Calculated properties

Task: estimate the r²SCAN shifted to the HSE06 gap result for Rb3AgF4 in Pmn21.
Answer: direct absorption edge (α = 1 μm⁻¹) 5.08 eV, theoretical absorption threshold measured from the band-gap energy 0.81 eV, direct absorption edge (α = 10 μm⁻¹) 6.53 eV, absorption coefficient at 589 nm from direct transitions 0.00 per μm and photovoltaic efficiency limit of a 0.5 μm film from direct optical transitions 0.0 %

Q: What does r²SCAN+rVV10 shifted to the HSE06 gap give for LiPb2GaCl6 in R3?
A: The direct absorption edge (α = 1 μm⁻¹) is 3.88 eV, the theoretical absorption threshold measured from the band-gap energy is 0.15 eV, the direct absorption edge (α = 10 μm⁻¹) is 3.94 eV, the absorption coefficient at 589 nm from direct transitions is 0.00 per μm and the photovoltaic efficiency limit of a 0.5 μm film from direct optical transitions is 0.1 %.

Task: estimate the r²SCAN+U shifted to the HSE06 gap result for trigonal NaBaVF<sub>6</sub> in P312, trigonal.
Answer: direct absorption edge (α = 1 μm⁻¹) 7.38 eV, theoretical absorption threshold measured from the band-gap energy 3.66 eV, direct absorption edge (α = 10 μm⁻¹) 7.65 eV, absorption coefficient at 589 nm from direct transitions 0.00 per μm and photovoltaic efficiency limit of a 0.5 μm film from direct optical transitions 0.0 %

Q: What does r²SCAN shifted to the HSE06 gap give for tetragonal Sr<sub>2</sub>ZrTiO<sub>6</sub> in I4/m, tetragonal?
A: The direct absorption edge (α = 1 μm⁻¹) is 4.44 eV, the theoretical absorption threshold measured from the band-gap energy is 0.24 eV, the direct absorption edge (α = 10 μm⁻¹) is 4.69 eV, the absorption coefficient at 589 nm from direct transitions is 0.00 per μm and the photovoltaic efficiency limit of a 0.5 μm film from direct optical transitions is 0.0 %.

Q: What does r²SCAN shifted to the HSE06 gap give for RbLa(CO3)2 in C2/c?
A: The direct absorption edge (α = 1 μm⁻¹) is 6.43 eV, the theoretical absorption threshold measured from the band-gap energy is 0.29 eV, the direct absorption edge (α = 10 μm⁻¹) is 6.89 eV, the absorption coefficient at 589 nm from direct transitions is 0.00 per μm and the photovoltaic efficiency limit of a 0.5 μm film from direct optical transitions is 0.0 %.

Task: estimate the r²SCAN shifted to the HSE06 gap result for trigonal KBa<sub>2</sub>RhH<sub>8</sub> in P-3m1, trigonal.
Answer: direct absorption edge (α = 1 μm⁻¹) 3.54 eV, theoretical absorption threshold measured from the band-gap energy 0.86 eV, direct absorption edge (α = 10 μm⁻¹) 3.63 eV, absorption coefficient at 589 nm from direct transitions 0.00 per μm and photovoltaic efficiency limit of a 0.5 μm film from direct optical transitions 0.8 %

Q: What does r²SCAN shifted to the HSE06 gap give for Mg10Si3O14F4 in Pnnm?
A: The direct absorption edge (α = 1 μm⁻¹) is 7.23 eV, the theoretical absorption threshold measured from the band-gap energy is 0.27 eV, the direct absorption edge (α = 10 μm⁻¹) is 8.24 eV, the absorption coefficient at 589 nm from direct transitions is 0.00 per μm and the photovoltaic efficiency limit of a 0.5 μm film from direct optical transitions is 0.0 %.

Q: What does r²SCAN shifted to the HSE06 gap + SOC give for monoclinic Ca<sub>2</sub>PbSnCl<sub>8</sub> in P2/m, monoclinic?
A: The direct absorption edge (α = 1 μm⁻¹) is 3.88 eV, the theoretical absorption threshold measured from the band-gap energy is 0.33 eV, the direct absorption edge (α = 10 μm⁻¹) is 4.49 eV, the absorption coefficient at 589 nm from direct transitions is 0.00 per μm and the photovoltaic efficiency limit of a 0.5 μm film from direct optical transitions is 0.2 %.